Simulation summary

We ran LAK on Lu6CN2 in C2/m, no. 12 (remark: doubtful: it includes the strain energy of another functional's geometry) and found that its ΔH_f is -1.0 eV atom⁻¹.